DFT results

hydroxylated α-Al<sub>2</sub>O<sub>3</sub>(0001) with 15.3 bridge-bonded OH per nm², after HF adsorption of 0.7 per nm², 1.37 nm^2 surface supercell by r2SCAN+rVV10 (remark: a rebuilt layer, which a real surface needn't reach; from a provisional projection) => mean F-Al ICOHP for added F bonded to 2 Al -4.88 eV, mean ICOBI per F–Al bond, added F with 2 Al neighbours 0.34
F-covered Al(100) at a coverage of 3.1 F atoms/nm², starting from the clean surface, 1.27 nm^2 surface supercell by r2SCAN+rVV10 (remark: a rebuilt layer, which a real surface needn't reach; from a provisional projection) => average ICOHP(F–Al) (added F bound to 2 Al, one or more of which sit over 0.6 Å above it) -4.65 eV, mean ICOBI per F–Al bond for added F coordinated to 2 Al and lying more than 0.6 Å below at least one of them 0.37
AlN(10-10), with one NH2 on each top Al and one H on each top N, after replacing 1.1 NH2 per nm² by F, 0.93 nm^2 surface supercell by r2SCAN+rVV10 (remark: from a provisional projection) => mean F-Al ICOHP for added F bonded to 1 Al -7.31 eV, mean ICOBI per F–Al bond, added F with 1 Al neighbours 0.57
initially bare NiAl(110), after adsorbing 13.0 F per nm², 0.92 nm² cell by r2SCAN+rVV10 (remark: a rebuilt layer, which a real surface needn't reach; from a provisional projection) => mean F-Al ICOHP for added F bonded to 2 Al -4.58 eV, mean ICOBI per F–Al bond, added F with 2 Al neighbours 0.35